Computed values

AM05 gives Ti₃Pd₃Ge₂Si [P6̄2m, No. 189] a density of states within about 0.2 eV of the Fermi energy of 0.508 states/eV per atom.